{"formula": "CdBe3Se4", "sg": "I-42m", "xc": "G0W0 from r2SCAN", "minimum direct band gap Eg (G0W0 on r2SCAN) [eV]": 4.21, "difference between the direct and fundamental band gaps (G0W0 from r2SCAN) [eV]": 0.00}
{"formula": "ZnSe grown at 1000 °C (anion share 1) with Li at a doping level of 10^19 cm⁻³", "xc": "Our DFT code (r2SCAN)", "remark": "in holes, at the solubility limit", "log₁₀ of the upper limit on doping in cm⁻³": 20.19}
{"formula": "LiPt2Al", "sg": "Fm-3m", "xc": "r2SCAN+rVV10", "ρ [g cm⁻³]": 13.40, "E_compound − E_competing phases [meV/atom]": 18, "E_coh [eV atom⁻¹]": 5.37, "DOS at EF [per eV per atom]": 0.48}
{"formula": "Na2CoIrS4", "sg": "R-3m", "xc": "r2SCAN+rVV10", "mean atomic volume [Å3/atom]": 17}
{"formula": "LiGaTiS4", "sg": "I-4", "xc": "r2SCAN meta-GGA", "magnetic moment per atom [μB per atom]": 0.0}
{"formula": "GaAs with 50% GaP, doped with 10^18.55 cm⁻³ Be, grown at 1000 °C with anion share 0.57 and 10^−1 bar of hydrogen, annealed at 550 °C", "xc": "Our DFT code (r2SCAN)", "log10 p (cm^-3)": 18.55, "acceptor ionization energy EA [eV]": 0.0297, "log10 of the compensating charge concentration in cm⁻³": 13.47, "supersaturation (μ − μ_sat) [eV]": -1.02}
{"formula": "Na2Be2O3", "sg": "P21/c", "xc": "r2SCAN meta-GGA", "magnetic moment per atom [μB per atom]": 0.0}
{"formula": "Cu2B3N3I2", "sg": "P321", "xc": "an optimally tuned hybrid (PBE-based, with a spin-orbit correction)", "calculated energy difference ΔEg between the smallest direct and fundamental band gaps using the optimally tuned (OT) hybrid [eV]": 0.01}
{"formula": "Sc5CO4", "sg": "I4/m", "xc": "r2SCAN meta-GGA", "mean atomic volume [Å3/atom]": 11}
{"formula": "(Mg, In)-codoped AlN (10^16.2 and 10^19 cm⁻³, respectively) grown at 700 °C and an anion share of 1", "xc": "VASP (PBEsol with hybrid band edges)", "acceptor ionization energy EA [eV]": 1.22}
{"formula": "LiNi2Ga", "sg": "Fm-3m", "xc": "r2SCAN meta-GGA", "heat of formation [eV atom⁻¹]": -0.3}
{"formula": "Ba2La2CuGa3", "sg": "Pmm2", "case": "(001) slab", "xc": "r2SCAN+rVV10", "surface energy per unit area [J m⁻²]": 0.4}
{"formula": "Ta2SiAs2", "sg": "I-4m2", "xc": "r2SCAN meta-GGA", "heat of formation [eV atom⁻¹]": -0.6}
{"formula": "Ni31Ge5Si7", "sg": "P321", "xc": "DFT (PBEsol)", "ρ [g cm⁻³]": 8.44, "DOS at EF [per eV per atom]": 0.64}
{"formula": "Ni2IrZn2", "sg": "C2/m", "case": "(10-1) slab", "xc": "r2SCAN meta-GGA", "non-dissociative CH4 adsorption energy with the r2SCAN functional [eV]": -0.07}
{"formula": "Ag2PbO2", "sg": "C2/c", "xc": "r2SCAN meta-GGA", "heat of formation [eV atom⁻¹]": -0.6}